DFT results

r2SCAN meta-GGA gives Ca4CdCuO6 in C2/m (remark: doubtful: the cell and its end members may not have kept one structure) an energy relative to the composition-weighted average of Ca2CuO3 and Ca2CdO3 in their Immm forms of -2.672 meV/atom.